Calculated properties

monoclinic AuTe₂Cl in No. 8, (010) face, d_slab = 8.0 Å; DFT-HSE06 (remark: doubtful: it includes the strain energy of another functional's geometry); surface energy per unit area: 0.18 J/m2
trigonal SrRh₂O₆ in No. 162, (11-20) face, d_slab = 7.8 Å; MACE-MPA-0 (machine-learned potential); surface energy per unit area: 0.71 J/m2
rhombohedral In₂Al₃P₅ in No. 160, (11-20) face, d_slab = 8.0 Å; MACE-MPA-0 (machine-learned potential); surface energy per unit area: 0.63 J/m2
monoclinic AuCuF₆ in No. 14, (010) face, d_slab = 11.0 Å; DFT-PBEsol; surface energy per unit area: 0.51 J/m2
hexagonal Ta₄ZnGaC₂ in No. 187, (11-20) face, d_slab = 7.7 Å; r²SCAN+SOC (remark: doubtful: it includes the strain energy of another functional's geometry); surface energy per unit area: 2.74 J/m2
Hf6GaP2 in P-62m, (10-10) surface, 6.2 Å film; DFT-r2SCAN; surface energy per unit area: 1.94 J/m2
monoclinic Au₂CuSn₄ in No. 12, (001) face, d_slab = 5.9 Å; HSE12 (remark: doubtful: it includes the strain energy of another functional's geometry); surface energy per unit area: 0.48 J/m2
tetragonal Hg₂SSe in No. 122, (110) face, d_slab = 10.6 Å; DFT (LDA) (remark: doubtful: it includes the strain energy of another functional's geometry); surface energy per unit area: 0.33 J/m2
tetragonal UIrSi₃ in No. 107, (100) face, d_slab = 4.1 Å; PBEsol+SOC; surface energy per unit area: 1.61 J/m2
YCuSi in P63/mmc, (11-20) surface, 8.2 Å film; DFT-PBEsol; surface energy per unit area: 1.80 J/m2
SrMgGa4 in P-6m2, (11-20) surface, 11.0 Å film; PET-OMat-S (machine-learned potential); surface energy per unit area: 0.50 J/m2
orthorhombic BaSrCdAs₂ in No. 36, (100) face, d_slab = 6.7 Å; DFT-PBEsol; surface energy per unit area: 0.88 J/m2